[ωB97X-D3(BJ)] gaseous SnH2(OMe2), name: (dimethyl ether)dihydridotin: ZPE correction = 2.569 eV
[ωB97X-D3(BJ)] gaseous AsH2(SMe)⁺, doublet, cation of: (methanethiolato)arsine: ZPE correction = 1.486 eV, lowest normal-mode frequency (harmonic) = 82 cm⁻¹, highest harmonic frequency ω_max = 3196 cm⁻¹
[ωB97X-D3(BJ)] gaseous Mo(NtBu)2Me2⁻, doublet, anion of: bis(tert-butylimido)dimethylmolybdenum: ZPE correction = 8.774 eV
[ωB97X-D3(BJ)] gaseous TeMeCl⁺, doublet, cation of: chloro(methyl)tellurium: ZPE correction = 1.030 eV, lowest normal-mode frequency (harmonic) = 110 cm⁻¹, highest harmonic frequency ω_max = 3190 cm⁻¹
[ωB97X-D3(BJ)] gaseous SiOF(OH)⁺, doublet, cation of: fluoro(hydroxo)oxosilicon: ZPE correction = 0.546 eV, lowest normal-mode frequency (harmonic) = 263 cm⁻¹, highest harmonic frequency ω_max = 3826 cm⁻¹
[ωB97X-D3(BJ)] gaseous GaF3(PMe3)⁻, doublet, in loosely held pieces, anion of: trifluoro(trimethylphosphine)gallium: ZPE correction = 3.250 eV
[ωB97X-D3(BJ)] gaseous Mo(NtBu)2Br2⁻, doublet, anion of: dibromobis(tert-butylimido)molybdenum: ZPE correction = 6.941 eV
[ωB97X-D3(BJ)] gaseous GaOF⁻, doublet, anion of: fluorooxogallium: ZPE correction = 0.090 eV